DFT results

crystal, space group, case, method, surface energy per unit area [J/m2]
GaIn4As4Sb, Imm2, "(0 1 0) facet, 8.6 Å slab", DFT (PBEsol), 0.50